Computed values

r2SCAN meta-GGA predicts that rhombohedral SrCrF6 (R-3) has a formation energy of -3.36 eV per atom.
DFT (PBE) predicts that BaEuSiO4 (Cm) has a formation energy of -2.92 eV per atom.
r2SCAN+U gives orthorhombic NaMn2O4 (Pmmn) a formation energy of -1.97 eV per atom.
r2SCAN+rVV10 predicts that rhombohedral Co3FeSe8 (R-3) has a formation energy of -0.34 eV per atom.
r2SCAN meta-GGA predicts that orthorhombic LiCoSe (Pmma) has a formation energy of -0.63 eV per atom.
r2SCAN meta-GGA predicts that CoTiVS4 (Cm) has a formation energy of -1.16 eV per atom.
r2SCAN meta-GGA gives tetragonal SrCaMg2Si2 (P4mm) a formation energy of -0.47 eV per atom.
r2SCAN meta-GGA predicts that rhombohedral BaLaFe2O6 (R-3) has a formation energy of -2.52 eV per atom.
r2SCAN meta-GGA predicts that rhombohedral KSnS2 (R-3m) has a formation energy of -0.82 eV per atom.
r2SCAN+U predicts that cubic CsMnF3 (Pm-3m) has a formation energy of -3.02 eV per atom.
r2SCAN+U+rVV10 predicts that tetragonal Ba2CrWO6 (I4/mmm) has a formation energy of -2.79 eV per atom.
In the lab, InP (F-43m) shows a formation enthalpy of -88.7 kJ/mol, or -0.46 eV/atom (298 K). HSEsol gives zinc-blende InP (F-43m) a formation energy of -0.32 eV per atom.